Relaxed structures from a DFT study of Ni(EtCp)2 adsorbed on Al/Ni-terminated NiAl(110) precovered with 11.0 H per nm²

They can include metastable forms and reference structures, such as a clean host or a free molecule. Learned potentials proposed many of the starting structures, and made any amorphous part.

A slab (Al56C14H36Ni57, net moment 1.6 μB), relaxed in rev-vdW-DF2 with the first 56 atoms held:
163
Lattice="14.112 0 0 -4.704 11.6418 0 0 0 27.5" pbc="T T F"
Ni 0 0 6
Ni 7.056 0 6
Al 4.704 0.832 6
Al 11.76 0.832 6
Ni 2.352 1.663 6
Ni 9.408 1.663 6
Al 0 2.495 6
Al 7.056 2.495 6
Ni 4.704 3.326 6
Ni 11.76 3.326 6
Al 2.352 4.158 6
Al 9.408 4.158 6
Ni 0 4.989 6
Ni 7.056 4.989 6
Al -2.352 5.821 6
Al 4.704 5.821 6
Ni 2.352 6.652 6
Ni 9.408 6.652 6
Al 0 7.484 6
Al 7.056 7.484 6
Ni -2.352 8.316 6
Ni 4.704 8.316 6
Al 2.352 9.147 6
Al 9.408 9.147 6
Ni 0 9.979 6
Ni 7.056 9.979 6
Al -2.352 10.81 6
Al 4.704 10.81 6
Ni 3.528 0 8.037
Ni 10.584 0 8.037
Al 1.176 0.832 8.037
Al 8.232 0.832 8.037
Ni 5.88 1.663 8.037
Ni 12.936 1.663 8.037
Al 3.528 2.495 8.037
Al 10.584 2.495 8.037
Ni 1.176 3.326 8.037
Ni 8.232 3.326 8.037
Al -1.176 4.158 8.037
Al 5.88 4.158 8.037
Ni 3.528 4.989 8.037
Ni 10.584 4.989 8.037
Al 1.176 5.821 8.037
Al 8.232 5.821 8.037
Ni -1.176 6.652 8.037
Ni 5.88 6.652 8.037
Al 3.528 7.484 8.037
Al 10.584 7.484 8.037
Ni 1.176 8.316 8.037
Ni 8.232 8.316 8.037
Al -1.176 9.147 8.037
Al 5.88 9.147 8.037
Ni -3.528 9.979 8.037
Ni 3.528 9.979 8.037
Al 1.176 10.81 8.037
Al 8.232 10.81 8.037
Al 11.764 0.81 10.041
Al 0.019 2.472 10.028
Al 7.09 2.478 10.032
Al 7.056 7.465 10.043
Al 2.355 9.146 10.036
Al 9.4 9.136 10.021
Al -2.361 10.795 10.036
Al 4.713 10.786 10.041
Al 4.715 0.803 10.12
Ni 2.374 1.667 10.104
Ni 9.448 1.668 10.076
Ni 4.732 3.267 10.13
Ni 11.812 3.308 10.092
Al 2.406 4.155 10.078
Al 9.455 4.17 10.071
Ni 0.038 4.948 10.103
Ni 7.067 4.962 10.094
Al -2.333 5.803 10.11
Al 4.699 5.781 10.09
Ni 2.342 6.669 10.067
Ni 9.415 6.666 10.062
Al -0.014 7.465 10.073
Ni -2.356 8.304 10.082
Ni 4.704 8.27 10.111
Ni 7.049 9.959 10.104
Ni 2.364 11.619 10.104
Ni 9.385 11.62 10.084
Ni -0.003 9.972 10.151
Ni 1.204 3.295 12.04
Al 1.11 0.801 12.062
Al 8.319 0.798 12.065
Ni 6.107 1.695 12.147
Ni 12.924 1.652 12.089
Al 10.629 2.47 12.085
Ni 8.299 3.3 12.089
Al -1.134 4.128 12.124
Al 5.921 4.122 12.1
Al 1.215 5.801 12.08
Al 8.265 5.811 12.074
Ni 5.933 6.615 12.133
Al 3.547 7.444 12.114
Al 10.595 7.452 12.091
Ni 8.235 8.34 12.058
Ni 1.203 8.386 12.064
Al -1.185 9.129 12.125
Al 5.885 9.109 12.121
Ni 3.533 9.928 12.076
Ni -3.613 9.958 12.059
Al 8.207 10.792 12.117
Ni 5.894 11.606 12.116
Al 3.615 2.362 12.167
Al 1.145 10.875 12.168
Ni -1.408 11.546 12.176
Ni -1.149 6.712 12.335
Ni 3.528 4.977 12.4
Ni 10.537 4.987 12.359
H 11.899 0.622 13.028
H 0.203 2.227 12.974
H 0.388 7.172 13.014
H 7.277 7.246 13.005
H 2.513 8.917 13.022
H 9.579 8.868 13.006
H 4.53 11.007 13.011
H 6.971 2.837 13.07
H 2.608 3.65 13.05
H 9.646 3.685 13.1
H -2.031 5.387 13.075
H 5.079 5.426 13.103
H -2.275 10.401 13.061
H 6.035 0.6 13.332
H 3.307 1.014 13.344
H 2.77 6.043 13.315
H 9.823 6.062 13.301
H -1.897 7.745 13.303
H 0.861 4.032 14.931
H 12.738 2.501 15.098
C -0.136 4.378 15.197
C -1.313 3.57 15.291
H 10.77 7.184 15.398
C -0.488 5.71 15.575
H 0.194 6.556 15.616
C 11.731 4.409 15.731
H -1.25 8.505 15.818
H 10.703 4.095 15.902
C -1.88 5.739 15.903
H 1.015 1.797 15.967
C -2.701 6.939 16.267
H 1.516 0.214 16.6
C -1.886 8.172 16.653
C 1.327 1.262 16.876
H -2.549 9.008 16.915
H 10.714 6.67 17.079
H 2.284 1.692 17.206
Ni -0.819 4.356 17.218
H -1.235 7.967 17.516
H 13.441 0.872 17.621
C 0.26 1.35 17.97
H 1.864 3.873 18.19
C -0.062 2.74 18.44
C 0.827 3.861 18.515
H 0.59 0.757 18.843
C 12.782 3.18 18.939
H 11.884 2.568 18.998
C 0.113 4.974 19.054
H 0.515 5.971 19.215
C -1.225 4.553 19.316
H -2.024 5.17 19.718

A slab (Al56C14H36Ni57, net moment 1.6 μB), relaxed in rev-vdW-DF2 with the first 56 atoms held:
163
Lattice="14.112 0 0 -4.704 11.6418 0 0 0 27.5" pbc="T T F"
Ni 0 0 6
Ni 7.056 0 6
Al 4.704 0.832 6
Al 11.76 0.832 6
Ni 2.352 1.663 6
Ni 9.408 1.663 6
Al 0 2.495 6
Al 7.056 2.495 6
Ni 4.704 3.326 6
Ni 11.76 3.326 6
Al 2.352 4.158 6
Al 9.408 4.158 6
Ni 0 4.989 6
Ni 7.056 4.989 6
Al -2.352 5.821 6
Al 4.704 5.821 6
Ni 2.352 6.652 6
Ni 9.408 6.652 6
Al 0 7.484 6
Al 7.056 7.484 6
Ni -2.352 8.316 6
Ni 4.704 8.316 6
Al 2.352 9.147 6
Al 9.408 9.147 6
Ni 0 9.979 6
Ni 7.056 9.979 6
Al -2.352 10.81 6
Al 4.704 10.81 6
Ni 3.528 0 8.037
Ni 10.584 0 8.037
Al 1.176 0.832 8.037
Al 8.232 0.832 8.037
Ni 5.88 1.663 8.037
Ni 12.936 1.663 8.037
Al 3.528 2.495 8.037
Al 10.584 2.495 8.037
Ni 1.176 3.326 8.037
Ni 8.232 3.326 8.037
Al -1.176 4.158 8.037
Al 5.88 4.158 8.037
Ni 3.528 4.989 8.037
Ni 10.584 4.989 8.037
Al 1.176 5.821 8.037
Al 8.232 5.821 8.037
Ni -1.176 6.652 8.037
Ni 5.88 6.652 8.037
Al 3.528 7.484 8.037
Al 10.584 7.484 8.037
Ni 1.176 8.316 8.037
Ni 8.232 8.316 8.037
Al -1.176 9.147 8.037
Al 5.88 9.147 8.037
Ni -3.528 9.979 8.037
Ni 3.528 9.979 8.037
Al 1.176 10.81 8.037
Al 8.232 10.81 8.037
Al 4.704 0.813 10.036
Al -0.001 2.489 10.033
Al 7.051 2.492 10.013
Al 2.361 4.133 10.038
Al 9.399 4.147 10.034
Al 4.712 5.802 10.04
Al 0.034 7.465 10.033
Al 7.076 7.464 10.032
Ni 7.065 0.022 10.056
Ni 14.092 0.011 10.068
Al 11.742 0.809 10.079
Ni 2.357 1.62 10.125
Ni 9.404 1.657 10.076
Ni 4.69 3.303 10.115
Ni 0.011 4.964 10.104
Ni 7.038 4.977 10.084
Al 11.769 5.79 10.122
Ni 2.396 6.66 10.08
Ni 9.427 6.661 10.109
Ni -2.328 8.252 10.127
Ni 4.754 8.297 10.086
Al 9.459 9.144 10.083
Al 2.402 9.161 10.073
Ni 0.013 9.948 10.091
Ni 7.094 9.938 10.097
Al -2.36 10.767 10.083
Al 4.723 10.795 10.116
Ni 11.754 3.314 10.156
Ni 5.901 1.689 12.027
Al 1.189 0.783 12.099
Al 8.249 0.798 12.093
Ni 12.961 1.726 12.067
Al 10.571 2.465 12.129
Ni 1.172 3.278 12.056
Ni 8.152 3.309 12.053
Al 5.861 4.144 12.101
Ni 3.544 4.962 12.093
Al 1.262 5.791 12.062
Al 8.165 5.799 12.073
Ni 5.874 6.648 12.102
Al 3.578 7.464 12.091
Ni 1.246 8.293 12.095
Ni 8.253 8.288 12.058
Al -1.133 9.104 12.092
Al 5.921 9.118 12.103
Al 1.218 10.805 12.063
Al 8.267 10.782 12.093
Ni -1.122 11.589 12.099
Al 3.541 2.448 12.167
Al -1.209 4.221 12.168
Ni 10.354 4.891 12.17
Ni -0.948 6.681 12.154
Al 10.667 7.354 12.17
Ni 10.605 0.037 12.369
Ni -3.527 9.958 12.398
Ni 3.496 9.977 12.377
H 12.14 0.5 13.036
H 4.915 0.612 12.962
H 7.233 2.221 12.992
H 0.172 2.26 13.015
H 2.171 4.374 12.99
H 4.841 5.601 13.023
H 7.218 7.275 13.005
H 9.486 3.749 13.055
H -0.084 7.829 13.075
H 9.659 8.646 13.06
H 2.596 8.677 13.109
H 5.047 10.337 13.136
H -1.974 10.397 13.086
H 9.858 1.089 13.317
H -1.016 5.583 13.338
H 10.369 5.998 13.338
H -4.24 11.053 13.314
H 2.765 11.058 13.3
H 2.12 2.71 14.894
C 3.056 2.19 15.082
H 4.575 3.85 15.052
H 1.01 10.499 15.1
C 4.352 2.794 15.186
H 2.384 0.079 15.435
C 3.194 0.804 15.408
C 5.276 1.777 15.568
C 4.567 0.538 15.704
H 6.345 1.912 15.72
H -1.253 9.57 15.661
C 0.481 10.849 16.008
H 2.468 4.944 16.06
C -0.51 9.773 16.448
H 0.011 8.829 16.659
H 2.345 6.559 16.787
H 1.27 10.981 16.769
C 2.312 5.482 17.007
Ni 3.796 2.001 17.105
H 1.298 5.248 17.363
H -1.053 10.078 17.356
H 4.373 5.402 17.674
C 3.375 5.11 18.043
H 1.289 2.961 18.171
C 3.411 3.66 18.431
C 2.312 2.742 18.469
C 2.788 1.478 18.932
C 4.568 2.943 18.877
H 5.572 3.354 18.945
H 3.21 5.71 18.957
H 2.193 0.577 19.051
C 4.187 1.602 19.184
H 4.848 0.813 19.533

A slab (Al56C14H36Ni57, net moment 1.6 μB), relaxed in rev-vdW-DF2 with the first 56 atoms held:
163
Lattice="14.112 0 0 -4.704 11.6418 0 0 0 27.5" pbc="T T F"
Ni 0 0 6
Ni 7.056 0 6
Al 4.704 0.832 6
Al 11.76 0.832 6
Ni 2.352 1.663 6
Ni 9.408 1.663 6
Al 0 2.495 6
Al 7.056 2.495 6
Ni 4.704 3.326 6
Ni 11.76 3.326 6
Al 2.352 4.158 6
Al 9.408 4.158 6
Ni 0 4.989 6
Ni 7.056 4.989 6
Al -2.352 5.821 6
Al 4.704 5.821 6
Ni 2.352 6.652 6
Ni 9.408 6.652 6
Al 0 7.484 6
Al 7.056 7.484 6
Ni -2.352 8.316 6
Ni 4.704 8.316 6
Al 2.352 9.147 6
Al 9.408 9.147 6
Ni 0 9.979 6
Ni 7.056 9.979 6
Al -2.352 10.81 6
Al 4.704 10.81 6
Ni 3.528 0 8.037
Ni 10.584 0 8.037
Al 1.176 0.832 8.037
Al 8.232 0.832 8.037
Ni 5.88 1.663 8.037
Ni 12.936 1.663 8.037
Al 3.528 2.495 8.037
Al 10.584 2.495 8.037
Ni 1.176 3.326 8.037
Ni 8.232 3.326 8.037
Al -1.176 4.158 8.037
Al 5.88 4.158 8.037
Ni 3.528 4.989 8.037
Ni 10.584 4.989 8.037
Al 1.176 5.821 8.037
Al 8.232 5.821 8.037
Ni -1.176 6.652 8.037
Ni 5.88 6.652 8.037
Al 3.528 7.484 8.037
Al 10.584 7.484 8.037
Ni 1.176 8.316 8.037
Ni 8.232 8.316 8.037
Al -1.176 9.147 8.037
Al 5.88 9.147 8.037
Ni -3.528 9.979 8.037
Ni 3.528 9.979 8.037
Al 1.176 10.81 8.037
Al 8.232 10.81 8.037
Al 11.764 0.81 10.041
Al 0.019 2.472 10.028
Al 7.09 2.477 10.032
Al 7.056 7.465 10.043
Al 2.354 9.146 10.036
Al 9.4 9.136 10.021
Al -2.361 10.795 10.036
Al 4.713 10.785 10.041
Al 4.715 0.803 10.121
Ni 2.373 1.667 10.105
Ni 9.447 1.667 10.075
Ni 4.731 3.267 10.13
Ni 11.812 3.308 10.092
Al 2.405 4.155 10.079
Al 9.455 4.169 10.07
Ni 0.038 4.948 10.103
Ni 7.066 4.962 10.094
Al -2.332 5.803 10.109
Al 4.698 5.78 10.09
Ni 2.341 6.668 10.068
Ni 9.416 6.666 10.061
Al -0.014 7.464 10.074
Ni -2.356 8.305 10.082
Ni 4.703 8.269 10.111
Ni 7.049 9.958 10.104
Ni 2.364 11.619 10.104
Ni 9.385 11.62 10.084
Ni -0.003 9.972 10.151
Ni 1.202 3.295 12.043
Al 1.109 0.801 12.063
Al 8.318 0.798 12.065
Ni 6.107 1.694 12.147
Ni 12.923 1.652 12.088
Al 10.627 2.469 12.082
Ni 8.297 3.299 12.088
Al -1.134 4.129 12.125
Al 5.92 4.122 12.1
Al 1.214 5.8 12.083
Al 8.264 5.811 12.073
Ni 5.933 6.615 12.133
Al 3.547 7.444 12.114
Al 10.595 7.452 12.09
Ni 8.236 8.34 12.058
Ni 1.202 8.386 12.065
Al -1.186 9.129 12.126
Al 5.885 9.109 12.121
Ni 3.533 9.928 12.076
Ni -3.613 9.958 12.059
Al 8.207 10.791 12.117
Ni 5.894 11.606 12.116
Al 3.613 2.363 12.167
Al 1.145 10.874 12.168
Ni -1.408 11.546 12.175
Ni -1.148 6.713 12.338
Ni 3.527 4.975 12.401
Ni 10.534 4.987 12.353
H 11.9 0.619 13.028
H 0.201 2.227 12.976
H 0.388 7.169 13.02
H 7.277 7.245 13.005
H 2.514 8.917 13.022
H 9.58 8.867 13.006
H 4.529 11.007 13.012
H 6.97 2.837 13.07
H 2.604 3.651 13.053
H 9.644 3.684 13.096
H -2.034 5.389 13.07
H 5.078 5.425 13.103
H -2.275 10.401 13.06
H 6.036 0.599 13.332
H 3.307 1.014 13.344
H 2.772 6.044 13.314
H 9.82 6.06 13.296
H -1.899 7.744 13.305
H 0.761 3.977 14.978
H 12.623 2.465 15.073
C -0.239 4.33 15.221
C -1.425 3.531 15.276
H 10.688 7.167 15.359
C -0.591 5.661 15.602
C 11.613 4.376 15.692
H 0.097 6.501 15.667
H 10.579 4.069 15.833
C -1.992 5.7 15.891
H -1.336 8.463 15.864
H 0.765 1.644 16.057
C 11.3 6.903 16.244
H 1.065 0.004 16.67
C -2.001 8.122 16.674
H -2.665 8.96 16.928
C 0.966 1.058 16.966
H 10.573 6.629 17.029
Ni -0.988 4.297 17.224
H 1.939 1.381 17.364
H 13.014 0.836 17.588
H -1.378 7.899 17.554
C -0.152 1.228 17.997
H 1.629 3.626 18.258
C -0.379 2.636 18.465
C 0.587 3.689 18.56
H 0.074 0.599 18.879
C 12.489 3.169 18.934
H 11.548 2.624 18.973
C -0.057 4.853 19.08
C -1.427 4.531 19.313
H 0.412 5.819 19.25
H 11.924 5.206 19.695

A slab (Al56C14H36Ni57, net moment 1.7 μB), relaxed in rev-vdW-DF2 with the first 56 atoms held:
163
Lattice="14.112 0 0 -4.704 11.6418 0 0 0 27.5" pbc="T T F"
Ni 0 0 6
Ni 7.056 0 6
Al 4.704 0.832 6
Al 11.76 0.832 6
Ni 2.352 1.663 6
Ni 9.408 1.663 6
Al 0 2.495 6
Al 7.056 2.495 6
Ni 4.704 3.326 6
Ni 11.76 3.326 6
Al 2.352 4.158 6
Al 9.408 4.158 6
Ni 0 4.989 6
Ni 7.056 4.989 6
Al -2.352 5.821 6
Al 4.704 5.821 6
Ni 2.352 6.652 6
Ni 9.408 6.652 6
Al 0 7.484 6
Al 7.056 7.484 6
Ni -2.352 8.316 6
Ni 4.704 8.316 6
Al 2.352 9.147 6
Al 9.408 9.147 6
Ni 0 9.979 6
Ni 7.056 9.979 6
Al -2.352 10.81 6
Al 4.704 10.81 6
Ni 3.528 0 8.037
Ni 10.584 0 8.037
Al 1.176 0.832 8.037
Al 8.232 0.832 8.037
Ni 5.88 1.663 8.037
Ni 12.936 1.663 8.037
Al 3.528 2.495 8.037
Al 10.584 2.495 8.037
Ni 1.176 3.326 8.037
Ni 8.232 3.326 8.037
Al -1.176 4.158 8.037
Al 5.88 4.158 8.037
Ni 3.528 4.989 8.037
Ni 10.584 4.989 8.037
Al 1.176 5.821 8.037
Al 8.232 5.821 8.037
Ni -1.176 6.652 8.037
Ni 5.88 6.652 8.037
Al 3.528 7.484 8.037
Al 10.584 7.484 8.037
Ni 1.176 8.316 8.037
Ni 8.232 8.316 8.037
Al -1.176 9.147 8.037
Al 5.88 9.147 8.037
Ni -3.528 9.979 8.037
Ni 3.528 9.979 8.037
Al 1.176 10.81 8.037
Al 8.232 10.81 8.037
Al 9.413 4.136 10.041
Al 4.705 5.814 10.034
Al 11.752 5.817 10.021
Al -0.01 7.471 10.037
Al 7.064 7.46 10.04
Al 9.419 9.127 10.037
Al -2.336 10.792 10.032
Al 4.74 10.79 10.025
Al 4.758 0.826 10.084
Al 11.806 0.847 10.065
Ni 2.4 1.625 10.093
Ni 9.423 1.64 10.099
Al 0.021 2.481 10.113
Al 7.052 2.451 10.089
Ni 4.688 3.337 10.069
Ni 11.769 3.347 10.062
Al 2.336 4.136 10.079
Ni 7.062 4.939 10.109
Ni -0.005 4.981 10.074
Ni 9.398 6.628 10.101
Ni -2.366 8.305 10.086
Ni 4.718 8.285 10.11
Al 2.359 9.116 10.118
Ni 0.011 9.983 10.113
Ni 7.094 9.98 10.085
Ni -4.661 11.627 10.088
Ni 2.378 11.579 10.134
Ni 2.348 6.642 10.156
Al 1.222 0.809 12.094
Al 8.276 0.8 12.098
Al 3.565 2.467 12.094
Al 10.632 2.484 12.076
Ni 8.296 3.296 12.138
Al -1.16 4.125 12.095
Al 5.902 4.106 12.104
Ni 10.59 5.008 12.056
Ni 3.551 5.052 12.067
Al 1.164 5.791 12.128
Al 8.246 5.783 12.115
Ni -1.254 6.63 12.054
Ni 5.875 6.598 12.065
Al 10.569 7.469 12.111
Ni 8.261 8.284 12.092
Al -1.251 9.123 12.084
Al 5.955 9.105 12.101
Ni -3.537 9.972 12.103
Ni 3.731 10.02 12.115
Al 8.276 10.783 12.07
Ni -1.16 11.613 12.057
Ni 5.945 11.614 12.071
Al 3.498 7.551 12.173
Ni 0.938 8.216 12.178
Al 1.253 10.678 12.171
Ni 5.886 1.644 12.397
Ni 12.916 1.655 12.363
Ni 1.197 3.366 12.37
H 2.731 3.827 13.036
H 9.641 3.914 13.013
H -2.186 5.551 13.001
H 4.879 5.553 13.011
H 7.238 7.222 12.97
H 9.249 9.352 13.031
H -2.192 10.594 13.009
H 4.612 11.135 13.046
H 4.956 0.329 13.056
H 12.012 0.346 13.08
H 0.344 2.018 13.136
H 7.438 2.096 13.105
H 0.077 7.069 13.06
H 5.144 2.726 13.304
H 12.168 2.713 13.3
H 0.446 4.413 13.318
H 3.625 8.95 13.305
H 0.945 9.325 13.345
H 5.792 6.987 14.94
H 7.295 9.233 14.882
H 10.345 0.544 15.086
C 6.272 9.165 15.246
C 5.488 7.967 15.3
H 8.036 11.451 15.408
H 8.481 7.184 15.582
H 9.445 5.716 15.847
C 4.249 8.282 15.931
C 5.53 10.222 15.869
C 10.647 0.013 16.01
H 3.433 7.588 16.118
C 12.144 0.228 16.234
H 12.378 1.301 16.286
C 4.28 9.663 16.287
C 8.979 6.575 16.351
H 10.069 0.473 16.828
H 9.787 7.181 16.788
H 3.484 10.212 16.786
H 7.235 5.438 16.958
H 7.774 11.395 17.168
Ni 5.878 8.606 17.29
C 7.988 6.103 17.416
H 8.662 8.961 17.998
H 8.523 5.477 18.155
C 7.277 7.2 18.155
C 7.736 8.537 18.378
H 5.378 6.192 18.799
C 6.002 7.083 18.8
C 6.754 9.234 19.146
C 5.681 8.33 19.412
H 6.809 10.272 19.464
H 4.774 8.559 19.965
